formula; case; theory; remark; ΔE_r averaged over coverage from 0 to this value [eV]
H-passivated 4H-SiC(000-1), one H per surface C, after H→Br exchange of 1.0 atoms per nm²; reaction H(surface) + 1/2 Br2(g) → Br(surface) + 1/2 H2(g), lateral cell area of 0.98 nm²; RPBE//r2SCAN+rVV10; "r2SCAN+rVV10 missed its lab check on metals; on the hexagonally stacked one of this polytype's two terraces"; 0.34